* SiMe3(NHSiMe3) adsorbed on bare Si0.5Ge0.5(100), with buckled dimers (p(2×2)), intact molecule, surface coverage 0.82 nm^-2: HSE06-D3//r²SCAN+rVV10 (remark: the same calculation in r2SCAN+rVV10 missed its lab check; one random arrangement of the alloy) adsorption energy (negative if bound) -1.27 eV
* one N atom replacing one O atom in amorphous In-Ga-Zn oxide (In:Ga:Zn atomic ratio 1:3:2), O site, original bond lengths 1.84 Å (Ga), 1.88 Å (Zn), 2.22 Å (In): r2SCAN (remark: a learned potential made the glass; not checked against measurements, and a related check on crystals missed; the RPA puts such levels lower in energy; one site in one model) transition level below conduction band (+1/-1) 1.31 eV
* amorphous In-Ga oxide (In:Ga = 1:2), O atom (bonded to 2 In and 2 Ga at 1.86 to 2.33 Å), defect-free, quenched sample 1: r²SCAN with semicore states (remark: such values missed their lab check; a learned potential made the glass) quadrupole coupling C_Q of ¹⁷O 3.07 MHz
* solid Ga(C6H14PSe2)3 (C6H14PSe2 has SMILES CC(C)P(=[Se])([Se-])C(C)C), molecular crystal, space group P21/c, 4 formula units per primitive cell: r²SCAN+rVV10//rev-vdW-DF2 (remark: the same calculation in rev-vdW-DF2 missed its lab check on differences between like compounds; the molecule's bonding changes as it leaves the crystal) static sublimation energy (no vibrations) 207.0 kJ/mol, sublimation enthalpy at 298 K (estimated as the static energy minus 2RT) 202.0 kJ/mol
* bare W(110), reaction Si2Cl6 → Si(SiCl3)Cl2* + Cl* at a full inhibitor layer of (dimethylamino)trimethylsilane (bound by SiMe3(NMe2) → SiC5H14N* + ½ H2; 2.0 per nm²), 1.48 nm² cell, gas at 10 Pa: transition-state theory on r²SCAN+rVV10 (remark: not checked against measurements; from a constrained structure, not a true saddle; the inhibitors move aside, over an unknown barrier; the top may be a constrained point on the way into the layer; with estimated vibrations) Arrhenius activation energy of the reaction from the adsorbed state (400 °C) 0.95 eV, log10 of the prefactor of the reaction from the adsorbed state in s⁻¹ (400 °C) 12.2, log10 of the rate constant of the reaction from the adsorbed state in s⁻¹ (400 °C) 5.1, log10 of the reaction probability per collision (400 °C) -9.3
* gas-phase reaction e + ZrH2Cl2 → ZrH2Cl + Cl⁺ + 2e: PBE0-D3(BJ)//ωB97X-D3(BJ) (remark: not checked against measurements; a structure keeps a stray imaginary mode) thermochemical threshold energy at 0 K 18.14 eV
* I-covered NiAl(110) at a coverage of 1.1 I atoms/nm², starting from the clean surface, removal of one surface atom as Ni(g), A = 0.92 nm² per surface cell: r²SCAN+rVV10 (remark: not checked against measurements; an upper bound) removal energy (at the easiest site found, with any ligands taken from the surface) 5.59 eV
* loss of one Cl atom from adsorbed Al(CH3)ClI to the surface, forming Al(CH3)I* and Cl*, on Al-terminated Al3Ti(110): harmonic transition-state theory on optB88-vdW//rev-vdW-DF2 (remark: the same calculation in rev-vdW-DF2 missed its lab check on barriers) log10 of the forward rate constant in s⁻¹ (200 °C) 10.6, log10 of the forward rate constant in s⁻¹ (300 °C) 11.0, log10 of the forward rate constant in s⁻¹ (400 °C) 11.2, log10 of the backward rate constant in s⁻¹ (300 °C, per site at unit coverages) 12.5, log10 of the reaction probability per collision from the gas (300 °C) 0.0
* dissociation of gaseous Ti(SH)2⁻ into Ti(SH) and SH⁻: ωB97M-V//ωB97X-D3(BJ) (remark: not checked against measurements; a ground state's spin is unsure) dissociation energy at 0 K 2.86 eV
* clean tungsten (110) versus OH-terminated amorphous SiO2 (4.1 OH/nm²), initial uptake of trimethylaluminium after the inhibitor acetic acid (100 Pa; a layer with a one-molecule gap in each cell wherever it stays), precursor pressure of 10 Pa: transition-state theory on r²SCAN+rVV10 (no better than guessing on published processes) (remark: this method missed its lab check on sticking probabilities; first steps on ideal surfaces, not a film's selectivity; one patch of a glass that a learned potential made; the slab has a lower form; this approach missed its lab check on selectivity; uptake on SiO2 may be too low; uptake on W(110) is rough) log10 of the uptake rate on W(110) over that on SiO2 (150 °C) -8.7, log10 of the uptake rate on W(110) over that on SiO2 (250 °C) -7.3
* gaseous Mo(CH3O)(OH)F2: r²SCAN-D4//ωB97X-D3(BJ) energy of the singlet relative to the triplet 34.6 kJ/mol
* low-density amorphous structure of InGaZnO4 at 5.24 grams per cubic centimetre, Ga atom (neighbours O at 1.84, 1.87, 1.88 and 1.94 Å; nearest metal Zn at 3.05 Å; 3.89 Å from the defect) at an O vacancy (charge +1; the missing O was bonded to 2 Ga and 1 Zn; nearest metals Ga at 1.8 Å, Ga at 1.8 Å, Zn at 2.1 Å, Zn at 2.9 Å and Zn at 3.6 Å): LAK on r²SCAN geometries (remark: not checked against measurements; a learned potential made the glass; the structure isn't a minimum in HSE06; the isotropic part lacks core polarization; this form is never the stable one in HSE06) isotropic ⁶⁹Ga hyperfine coupling 81.4 MHz, principal ⁶⁹Ga hyperfine value (smallest in size) 77.8 MHz, principal ⁶⁹Ga hyperfine value (middle in size) 78.1 MHz, principal ⁶⁹Ga hyperfine value (largest in size) 88.2 MHz